When the etch step (*Si)SiF3 + HF(g) → *SiH + SiF4(g) (HF breaking the last Si-Si back bond; once the site has reacted with 2 HF) on H-terminated Si(100)-(2×1), one H per dimer atom (surface unit cell of 1.18 nm²) is calculated with ωB97M-V//r2SCAN+rVV10 with a CCSD(T) cluster correction (remark: r2SCAN+rVV10 missed its lab check on barriers), the activation energy from the adsorbed state is 1.81 eV, the ETS relative to the separated reactants is 1.58 eV, the reverse activation barrier relative to the adsorbed products is 3.39 eV and the overall barrier including desorption (largest rise from any state to a later one) is 1.81 eV.
When the gas-phase reaction Si(NMe2)3(OSiMe3) → Si(NMe2)3 + OSiMe3 is calculated with ωB97M-V//PBE0-D3(BJ) (remark: not checked against measurements), the reaction enthalpy for bond cleavage at 298 K is 594.3 kJ mol⁻¹, the reaction free energy at 298 K and 1 bar is 531 kJ mol⁻¹, the reaction free energy at 500 K and 1 bar is 486 kJ mol⁻¹ and the reaction free energy at 700 K and 1 bar is 441 kJ mol⁻¹.
We ran scalar-relativistic Hartree-Fock on a pair of neutral Rb and Hf atoms in vacuum (most stable electronic state found within the spin-unrestricted approach) (remark: unlike r2SCAN's) and found that its net unpaired electron count at an internuclear distance of 0.4 Å is 3, its net unpaired electron count at an internuclear distance of 0.6 Å is 3, its net unpaired electron count at an internuclear distance of 0.7 Å is 3, its net unpaired electron count at an internuclear distance of 0.8 Å is 3, its net unpaired electron count at an internuclear distance of 0.9 Å is 3 and its net unpaired electron count at an internuclear distance of 1.2 Å is 3.
When Y–Ga co-doped polar o-phase ZrO2 (Pca2_1) with Y on 6.25% and Ga on 6.25% of cation sites, compensated by vacancies on 3.12% of O sites (zero external stress, one Zr28Y2Ga2O62 SQS supercell, one domain, index 1 for the long axis and 3 for the polar axis, pointing along P relative to fluorite) is calculated with hybrid DFT (HSE06) (remark: not checked against measurements; the polar phase is strongly distorted), the elastic stiffness C11 is 304 GPa, the elastic stiffness C22 is 390 GPa, the elastic stiffness C33 is 386 GPa, the elastic stiffness C23 is 129 GPa, the elastic stiffness C13 is 99 GPa and the elastic stiffness C12 is 123 GPa.
When a Hf atom (in C7H12HfNO; bonded to O, N and 5 C, and to 2 O of the surface) of the adsorbed product of the step O-Hf(C5H5)(NMe2)2* + H2O → O-Hf(C5H5)(NMe2)(OH)* + HNMe2 (earlier: HfCp(NMe2)3 binds at O-H and loses NMe2 as HNMe2) on hydroxylated monoclinic HfO2 (-111) facet with 2.3 terminal OH and 2.3 μ-OH groups per nm² (adsorption density 0.76 nm⁻²) is calculated with HSE06 ΔSCF on r2SCAN+rVV10 geometries (remark: its lab check passed, but had no case like this; its calibration, in a metal, may not carry over; the product may have lower forms; less sure for a transition metal in a compound), the Hf 4f7/2 core ionization energy (relative to the vacuum level of the surface with no adsorbate, calibrated using one experimental peak) is 21.16 eV.
When Hf5Sn4 (space group P63/mcm, no. 193) (relaxed using the r2SCAN functional) is calculated with HSE06 + Boltzmann transport with a constant relaxation time (remark: the same calculation in r2SCAN missed its lab check on Hall coefficients for a constant mean free path; so anisotropic that a polycrystal's value can lie far from the mean), the ordinary RH (B ∥ a, B → 0, 295 K) is 2.14 ×10⁻¹⁰ m³/C, the low-field ordinary Hall coefficient RH at 295 K for B ∥ c is 0.837 ×10⁻¹⁰ m³/C and the directionally averaged low-field Hall coefficient R0 at T = 295 K is 1.71 ×10⁻¹⁰ m³/C.
When interstitial H near the Si(001)/Si4O5N2 interface (within amorphous Si4O5N2, 4.3 Å off interface 1, attached to 1 N in charge state q = +1, to 1 Si in charge state q = -1) is calculated with HISS (remark: one site in one model; the same calculation in HSE06 missed its lab check), the ε(+1/-1) − E_VBM, Si is 0.83 eV.
When thermal atomic layer deposition of Al3Ta from Ta(CH3)3Cl2, followed by AlCl3 and then H2, on the Al-terminated Al3Ta(110) surface (doses: 10 Pa for 2 s then 100 Pa for 10 s then 100 Pa for 10 s, with 5 s purges) is calculated with a mean-field microkinetic model on optB88-vdW//rev-vdW-DF2 (worse than guessing on published processes) (remark: this model missed its lab check; growth from the precursor alone may be false; the model has no sink for the precursor's carbon, so any that stays limits growth; saturation is unsure, as dense layers rebuild the surface; no growth of Al3Ta; that may be false, as this functional puts deposition too far uphill), the net growth per cycle (GPC) of Al at 100 °C is 0.00 atoms/nm² and the net growth per cycle (GPC) of Ta at 100 °C is 0.00 atoms/nm².
When a Ga atom (bonded to 4 O at 1.80 to 1.89 Å) in a-InGaZnO4 at a low density of 4.75 g/cm³ (defect-free, melt-quenched sample 6) is calculated with HSE06 on r2SCAN geometries (remark: such values missed their lab check; a learned potential made the glass), the C_Q (e²qQ/h) of ⁷¹Ga is -22.2 MHz.
When polar orthorhombic (Pca21) ZrO2 with Sr on 3.12% of the cation sites and compensating vacancies on 1.56% of the O sites (clamped to the polar phase's (001) plane at -1% biaxial strain, in its own lowest orientation, one quasi-random Zr31SrO63 cell) is calculated with r2SCAN+rVV10 (remark: not checked against measurements), the energy above the polar Pca2_1 film is 0.0 meV per formula unit.
When a Zn atom (neighbours O at 1.88, 1.92 and 2.05 Å; nearest metal Zn at 2.66 Å; 2.2 Å from the defect) at an O vacancy (charge +1; the missing O was bonded to 1 Ga and 2 Zn; nearest metals Ga at 1.9 Å, Zn at 2.2 Å, Zn at 2.3 Å, Zn at 3.3 Å and Zn at 3.4 Å) in amorphous GaZnO_x (Ga/Zn = 1/2) is calculated with HSE06 on r2SCAN geometries (remark: not checked against measurements; a learned potential made the glass; the isotropic part lacks core polarization; this form is never the stable one in HSE06), the isotropic HFCC of ⁶⁷Zn is 21.3 MHz, the ⁶⁷Zn hyperfine principal value (smallest in magnitude) is 18.1 MHz, the ⁶⁷Zn hyperfine principal value (intermediate in magnitude) is 20.1 MHz and the ⁶⁷Zn hyperfine principal value (largest in magnitude) is 25.7 MHz.
When cyclo-C(CH2CH3)CH2CH2CH2CH2/NiSi(111) (Ni/Si termination) is calculated with rev-vdW-DF2 (remark: this method missed its lab check), the energy of formation from CH4(g) and H2(g) is 4.00 eV.
We ran r2SCAN+rVV10 on Mo_6/1T-HfS2 (monolayer) (remark: this method missed its lab check; reactions weren't searched for, so a lower one may exist) and found that its energy of the configuration with broken surface bonds relative to the lowest-energy intact one is -1.50 eV.
We ran RPBE//rev-vdW-DF2 on Hacac adsorbed on Al-terminated RuAl(100) (Hacac: acetylacetone (enol)) (remark: the same calculation in rev-vdW-DF2 missed its lab check on binding energies; some starts fell apart, so it may be short-lived) and found that its harmonic-oscillator adsorption free energy at 10 Pa, 200 °C is 0.19 eV, its harmonic-oscillator adsorption free energy at 10 Pa, 300 °C is 0.50 eV and its harmonic-oscillator adsorption free energy at 10 Pa, 400 °C is 0.81 eV.
We ran DFT (r2SCAN) on vacancy-assisted diffusion of substitutional F on O sites in monoclinic zirconium(IV) oxide (path: the lowest for long-range travel within one plane, charge +3) (remark: the pair may not be bound; a rival form or path lies close; not checked against measurements) and found that its energy barrier to migration with the cell volume changed hydrostatically by -1.5% is 1.211 eV, its energy barrier to migration with the cell volume changed hydrostatically by +1.5% is 1.315 eV, its migration barrier Em (ε_biaxial = -2%, (001) plane) is 1.227 eV, its migration barrier Em (ε_biaxial = +2%, (001) plane) is 1.257 eV, its activation energy for migration with uniaxial stress along [100] giving -1% strain is 1.251 eV and its activation energy for migration with uniaxial stress along [100] giving +1% strain is 1.282 eV.
When the gas-phase reaction HfCl4 + HOSiH2OSiH2OH → Hf(OSiH2OSiH2OH)Cl3 + HCl (path: direct proton transfer from the second OH; second reactant: a molecular model of a pair of neighbouring silanols; surface modeled: silica) is calculated with transition-state theory with Eckart tunneling on PBE0-D3(BJ)//ωB97X-D3(BJ) (remark: not checked against measurements; overstated, as the saddle lies below the reactants), the log₁₀ of the rate coefficient in cm³ molecule⁻¹ s⁻¹ at 100 °C in the high-pressure limit is -9.6, the log₁₀ of the rate coefficient in cm³ molecule⁻¹ s⁻¹ at 200 °C in the high-pressure limit is -10.1, the log₁₀ of the rate coefficient in cm³ molecule⁻¹ s⁻¹ at 300 °C in the high-pressure limit is -11.0 and the log₁₀ of the rate coefficient in cm³ molecule⁻¹ s⁻¹ at 400 °C in the high-pressure limit is -11.7.
We ran rev-vdW-DF2 on ring-C6 adsorbed on Al/Ir-terminated IrAl(110) (ring-C6: a ring of bare carbon atoms) and found that its net QTAIM charge on the adsorbate is -2.35 e, its work function change upon adsorption at one adsorbate per 1.02 nm² is 0.05 eV and its highest adsorbate normal-mode frequency (harmonic approximation) is 1265 cm^-1.
When θ-CuAl2 symmetric tilt grain boundary (101)[010] with substitutional Ru on Cu sites (areal solute density 1.08 atoms/nm²) is calculated with DFT (PBEsol) (remark: not checked against measurements; a lower structure of the clean boundary exists), the segregation energy at the most favourable site relative to the corresponding bulk CuAl2 site, negative if bound is -0.25 eV.
We ran rev-vdW-DF2 on the elementary step Rh(CH2CHCH2)(CO)2* → Rh(CO)2* + CH2CHCH2* on Si-terminated RhSi(011) in the MnP structure (b < a < c setting) (remark: this method missed its lab check) and found that its forward activation barrier from the adsorbed reactant is 0.15 eV and its TS energy vs. gas-phase reactant is -2.68 eV.
We ran PBE0-D3(BJ) on the gas-phase reaction Ge(NH2)2(NMe2)2 → Ge(NH2)2(NMe2) + NMe2 (remark: not checked against measurements) and found that its reaction enthalpy for bond cleavage at 298 K is 288.1 kJ mol⁻¹ and its reaction entropy at 298 K and 1 bar is 206 J/(mol K).
We ran LDA on r2SCAN+rVV10 geometries on a short-circuited MIM structure (insulator: wurtzite GaN(0001), electrodes: RhAl(110)) (ferroelectric: 8 cation layers, single domain, electrodes: CsCl-type RhAl strained to the ferroelectric, interfaces: abrupt) (remark: the same calculation in r2SCAN+rVV10 missed its lab check; the electrode is strained by up to 7.4%; includes any change in the interface's bonding) and found that its n-type Schottky barrier for P away from the electrode relative to P toward it is -0.67 eV.
When the gas-phase reaction Rh(cod)Cp → Rh(cod) + Cp (cod: 1,5-cyclooctadiene) is calculated with a collision-limit estimate on ωB97M-V//PBE0-D3(BJ) with Lindemann falloff (remark: not checked against measurements; unsure, as CCSD(T) disagrees), the log₁₀ kub (s⁻¹), upper bound at T = 300 °C and p(N2) = 100 Pa is -14.8.
When the post-reactive complex for Ga(CH3)3 + Zn(C2H5)2 → Ga(C2H5)(CH3)2 + Zn(C2H5)(CH3) (ligand exchange, gas phase) (multiplicity = 1) is calculated with ωB97M-V//ωB97X-D3(BJ) (remark: not checked against measurements), the enthalpy relative to the separated reactants at 298 K is -32.2 kJ mol⁻¹.
We ran CCSD(T)//ωB97X-D3(BJ) on the gas-phase dissociative electron attachment e⁻ + SiH3Ph → SiH3⁻ + Ph (remark: not checked against measurements) and found that its 0 K thermochemical limit for the reaction is 2.79 eV.
We ran r2SCAN+rVV10//rev-vdW-DF2 on the loss of one H atom from adsorbed CCHC(C)O to the Mo(110) surface, leaving CCC(C)O* and H* (remark: not checked against measurements) and found that its ΔE of reaction with adsorbates at infinite separation is -0.04 eV.
We ran HSE06 on r2SCAN geometries on a Zn atom (bonded to 4 O at 1.96 to 2.01 Å) in amorphous InZnO_x (In/Zn = 1/3) (defect-free, melt-quenched sample 3) (remark: such values missed their lab check; a learned potential made the glass) and found that its ⁶⁷Zn quadrupolar coupling constant C_Q is 9.0 MHz.
We ran RPBE on substitutional Cr solute on the Co site at the core of a basal-slip ⟨a⟩ edge dislocation in cobalt metal (space group P63/mmc, no. 194) (1/3⟨11-20⟩(0001) slip system, line direction ξ = ⟨1-100⟩, 1 defect per 8.7 Å of line length) and found that its shortest bond length of Cr at the dislocation core is 2.47 Å, its net charge of Cr at the dislocation core from Löwdin population analysis is 0.28 e, its Hirshfeld-projected atomic moment of chromium at the dislocation core is 2.65 μ_B, its core-centre distance of the minimum-energy site is 4.3 Å and its excess Voronoi cell volume at its preferred segregation site in the solute-free core is 6.7 %.
When the scission of the Si-N bond of Si(NHSiH3)2F-NHSiH3 (a Si3N4 model cluster) by H2PO4⁻ in aqueous solution (plus 3 explicit H2O, etchant conc. 1 M, proceeding associatively) is calculated with PBE0-D3(BJ)/SMD//B3LYP-D4 (remark: this method missed its lab check; the change with temperature is unreliable; ωB97M-V's Si-N barriers are far below those from measured etch rates), the log10(k_Eyring/s⁻¹) per bond at 80 °C with 1 mol/L etchant is 5.4 and the log10(k_Eyring/s⁻¹) per bond at 160 °C with 1 mol/L etchant is 4.8.
When the Σ17 (410)[001] symmetric tilt grain boundary in rock-salt ZrN is calculated with DFT (r2SCAN), the shortest N-N contact is 2.99 Å, the shortest nitrogen-zirconium distance is 2.10 Å and the shortest Zr-Zr contact is 3.04 Å.
When the electron-impact fragmentation of P(NH2)2 gas into the positive ion P(NH2)⁺ and the negative ion NH2⁻ is calculated with CCSD(T)//ωB97X-D3(BJ) (remark: not checked against measurements), the 0 K thermochemical limit for the reaction is 10.01 eV.
We ran optB88-vdW//rev-vdW-DF2 on the surface reaction Si3H8* + Br* → SiH3SiH2SiH2* + HBr* on the Si-terminated (112) surface of tetragonal WSi2 (remark: the same calculation in rev-vdW-DF2 missed its lab check) and found that its activation energy relative to the separately adsorbed reactants is 1.39 eV.
When an O atom (bonded to 1 In, 1 Ga and 1 Zn; 2.72 Å from the defect) at interstitial H (charge -1; as H on metal; nearest metals Ga at 1.7 Å, Zn at 1.8 Å, Ga at 2.2 Å, Ga at 2.6 Å and In at 3.5 Å) in a-In–Ga–Zn–O with cation ratio In:Ga:Zn = 1:3:6 is calculated with DFT (r2SCAN) (remark: such values missed their lab check; a learned potential made the glass; usually not the lowest form at this charge; the sign means little, as η is near 1), the electric quadrupole coupling constant C_Q of the O-17 nucleus is 4.63 MHz and the electric-field-gradient (EFG) asymmetry η is 0.96.